DFT results

HSE06+SOC predicts that the Al₀.₀₆₂₅Ga₀.₉₃₇₅Sb/Al₀.₃₁₂₅Ga₀.₆₈₇₅Sb heterojunction grown on GaSb(001) has a band offset CBM(Al₀.₃₁₂₅Ga₀.₆₈₇₅Sb) − CBM(Al₀.₀₆₂₅Ga₀.₉₃₇₅Sb) of 0.236 eV, a band offset VBM(Al₀.₀₆₂₅Ga₀.₉₃₇₅Sb) − VBM(Al₀.₃₁₂₅Ga₀.₆₈₇₅Sb) of 0.107 eV, a calculated band gap Eg of Al₀.₀₆₂₅Ga₀.₉₃₇₅Sb of 0.640 eV and a calculated band gap Eg of Al₀.₃₁₂₅Ga₀.₆₈₇₅Sb of 0.984 eV.

HSE06+SOC predicts that the ZnSe/Zn₀.₄₃₇₅Mg₀.₅₆₂₅S₀.₉₃₇₅Te₀.₀₆₂₅ heterojunction grown on ZnSe(001) has a band offset CBM(Zn₀.₄₃₇₅Mg₀.₅₆₂₅S₀.₉₃₇₅Te₀.₀₆₂₅) − CBM(ZnSe) of 0.337 eV, a band offset VBM(ZnSe) − VBM(Zn₀.₄₃₇₅Mg₀.₅₆₂₅S₀.₉₃₇₅Te₀.₀₆₂₅) of 0.578 eV, a calculated band gap Eg of ZnSe of 2.323 eV and a calculated band gap Eg of Zn₀.₄₃₇₅Mg₀.₅₆₂₅S₀.₉₃₇₅Te₀.₀₆₂₅ of 3.238 eV.

r2SCAN+rVV10 with HSE06 band edges predicts that I4/mmm Ca4P2O(001) on Pnma MgB4(101) has a band offset VBM(Ca₄P₂O) − VBM(MgB₄) of -1.91 eV and a band offset CBM(Ca₄P₂O) − CBM(MgB₄) of -0.55 eV.

r²SCAN predicts that a film of Mg₂Cu on H-terminated diamond(100) has a γ_int of 1.16 J/m2.